Computed values

We ran optB88-vdW//rev-vdW-DF2 on OH(ad) on a Rh(111) slab preloaded with 1.9 acac ligands per nm² (1.57 nm² cell, acac: acetylacetonate) (remark: the same calculation in rev-vdW-DF2 missed its lab check on clean surfaces) and found that its formation energy with H2O(g) and H2(g) as reference states is -0.21 eV. We ran optB88-vdW//rev-vdW-DF2 on SiH2F adsorbed on Si-terminated IrSi(011) (axes b < a < c) (remark: the same calculation in rev-vdW-DF2 missed its lab check; some starts fell apart, so it may be short-lived) and found that its ΔE_form with HF, SiH4 and H2 gases as the energy reference is -2.58 eV. We ran DFT-HSE06 on an O vacancy near the interface of amorphous Al2O3 on amorphous In3GaZn2O8 (4.2 Å into the amorphous Al2O3 from interface 2, at a site bonded to 3 Al, Fermi level at the VBM of amorphous In3GaZn2O8, against O2 molecules) (remark: one site in one model; not converged with the cell's size; an unsure charge correction; a lower structure may be missing; not checked against measurements) and found that its ΔE_f, charge state +2 is -1.50 eV. We ran rev-vdW-DF2 on cyclo[CCCH(O)CHCHCH](ads) on Ru(10-15) (remark: this method missed its lab check) and found that its ΔE_form with H2O, CH4 and H2 gases as the energy reference is 5.26 eV. We ran DD-PBE0 on N on O's site in amorphous Ga-Zn oxide (Ga:Zn = 2:1) (at an O site originally bonded to Ga at 1.81 Å, Ga at 1.88 Å, Zn at 1.99 Å, Fermi level at the conduction band minimum, against ½N2 and ½O2) (remark: a learned potential made the glass; not checked against measurements, and a related check on crystals missed; a single hole may be bound too weakly; one site in one model) and found that its ΔE_f (charge 0) is 4.53 eV. We ran rev-vdW-DF2 on CH3CC adsorbed on the Ir (111) facet (remark: this method missed its lab check) and found that its formation energy with CH4(g) and H2(g) as reference states is 2.78 eV. When adsorbed PCH3 on Al-terminated θ-CuAl2(001) is calculated with r²SCAN+rVV10//rev-vdW-DF2 (remark: the same calculation in rev-vdW-DF2 missed its lab check), the ΔE_form with CH4, PH3 and H2 gases as the energy reference is -0.90 eV. We ran rev-vdW-DF2 on Mo(PF2)(PF3)2 adsorbed on the Mo (110) facet (remark: this method missed its lab check) and found that its formation energy w.r.t. Mo(s) + HF(g) + PH3(g) + H2(g) is -7.02 eV. We ran HSE06 (relaxed in HSE06) on F_i in a-In-Ga-Zn-O (In:Ga:Zn = 4:2:3) (fluoride site at q = -1, bond lengths F–In 2.23 and 2.25 Å, F–Zn 2.49 Å, E_F at the CBM, relative to ½F2) (remark: a learned potential made the glass; not checked against measurements; one site in one model) and found that its ΔE_f (charge -1) is -2.42 eV. When vacant O site in amorphous In–Ga oxide (In:Ga = 3:1) (averaged over sites, Fermi level at E_C, chemical potential from ½O2) is calculated with DFT-r2SCAN (remark: a learned potential made the glass; not checked against measurements), the ΔE_f (charge +2) is 2.49 eV. When an adsorbed Mo atom on Si-terminated tetragonal MoSi2(112) in the presence of preadsorbed O (14.5 atoms nm⁻²) (slab area 1.24 × 10⁻¹⁴ cm² per cell) is calculated with RPBE//rev-vdW-DF2 (remark: the same calculation in rev-vdW-DF2 missed its lab check on clean surfaces; the surface itself rearranges; the layer rearranges into a higher form than its reference, and a lower one may exist; the layer has a lower arrangement that the search missed; may include a further rebuilding of the surface), the formation energy relative to Mo(s) is 0.55 eV and the adsorption energy relative to that on the clean surface (positive = destabilized) is 0.07 eV. When Ru(PF3)/RuSi(110) (CsCl-type, Ru/Si-terminated) is calculated with RPBE//rev-vdW-DF2 (remark: the same calculation in rev-vdW-DF2 missed its lab check), the formation energy w.r.t. Ru(s) + HF(g) + PH3(g) + H2(g) is -0.54 eV.